DFT results

* clean Ni(111), ordered monolayer of the thiol C6HF5S (R-SH → RS* + ½ H2, R = pentafluorophenyl), 3.85 × 10¹⁴ molecules/cm², 2 per cell: BEEF-vdW on rev-vdW-DF2 geometries (remark: this kind of calculation missed its lab check; such changes were mostly too negative) ΔΦ 0.16 eV
* bare TiN(100), ordered monolayer of the carboxylic acid C13H23F3O2 (R-COOH → RCOO* + ½ H2, R = 12,12,12-trifluorododecyl), 3.2 molecules per nm², 2 per cell: optB88-vdW on rev-vdW-DF2 geometries (remark: this kind of calculation missed its lab check; such changes were mostly too negative; noisy by about 0.05 eV) ΔΦ 0.90 eV
* bare Ag(111), ordered monolayer of the carboxylic acid C7H6O2 (R-COOH → RCOO* + ½ H2, R = phenyl), 3.97 molecules per nm², 2 per cell: rev-vdW-DF2 (remark: this kind of calculation missed its lab check; such changes were mostly too negative) ΔΦ -0.57 eV
* unmodified RuAl (110) surface, ordered monolayer of the phosphonic acid C4H11O3P (R-PO(OH)2 → RPO3* + H2, R = butyl), 3.19 × 10¹⁴ molecules/cm², 2 per cell: BEEF-vdW on rev-vdW-DF2 geometries (remark: this kind of calculation missed its lab check; r2SCAN+rVV10's magnetism here may be an artefact; such changes were mostly too negative; the molecules pull a cation off the surface, and may etch it) ΔΦ -1.29 eV